r2SCAN+D4+SOC gives La4Al2O (I4/mmm, tetragonal) an average DOS within approximately ±0.2 eV of the Fermi level of 0.693 states/eV per atom.
AM05 gives Zr4RuSi4 (C2/m, monoclinic) (+2.4% shear, axes [010] and [001]) an average DOS within approximately ±0.2 eV of the Fermi level of 0.479 states/eV per atom.